Calculated properties

At the transition-state theory on optB88-vdW//r2SCAN+rVV10 level, the reaction Al(iBu)3 → Al(iBu)2* + iBu* (Al(iBu)3 = triisobutylaluminium) on clean tungsten (110) surface (A = 1.48 nm², P = 10 Pa) (remark: r2SCAN+rVV10 missed its lab check on sticking probabilities) shows a log10 of the reverse rate constant in s⁻¹ at 250 °C of 6.9 and a log10 of the reactive sticking coefficient at 250 °C of 0.0. At the transition-state theory on r2SCAN+rVV10 level, the reaction [C4H9S]* + WCl5 → Cl* + [C4H9S]WCl4 at a full inhibitor layer of butanethiol (bound by BuSH → C4H9S* + ½ H2; 5.6 per nm²) on clean (100) surface of TiN (A = 1.78 nm², P = 10 Pa) (remark: not checked against measurements; from a constrained structure, not a true saddle; in the adsorbed product the ligand only bridges to the surface; other bonds change too; the reference layer relaxed to a lower form; the top may be a constrained point on the way into the layer; with estimated vibrations) shows a log10 of the reverse rate constant in s⁻¹ at 400 °C of -0.4. According to transition-state theory on r2SCAN+rVV10, the reaction MoO2Cl2 → MoO2Cl* + Cl* at a full inhibitor layer of bis(dimethylamino)dimethylsilane (bound by SiMe2(NMe2)2 → SiC6H17N2* + ½ H2; 2.0 per nm²) on bare Mo(110) (1.54 nm² cell, gas at 10 Pa) (remark: not checked against measurements; from a constrained structure, not a true saddle; the inhibitors move aside, over an unknown barrier; the top may be a constrained point on the way into the layer; with estimated vibrations) has a log10 of the reverse rate constant in s⁻¹ at 400 °C of -13.2 and a log10 of the reactive sticking coefficient at 400 °C of 0.0. According to transition-state theory on r2SCAN+rVV10, the reaction O-H* + Ru(tmm)(CO)3 → O-Ru(CO)3(tmm·H)* (Ru(tmm)(CO)3 = tricarbonyl(trimethylenemethane)ruthenium) at a full inhibitor layer of trimethoxy(propyl)silane (bound by Si(nPr)(OMe)3 + H* → SiC5H13O2* + CH4O; 2.5 per nm²), less one molecule per cell, on amorphous HfO2 film surface with an areal OH density of 6.7/nm² (A = 1.19 nm², P = 10 Pa) (remark: not checked against measurements; one patch of a glass that a learned potential made; other bonds change too; with estimated vibrations) has a log10 of the reverse rate constant in s⁻¹ at 250 °C of -2.3.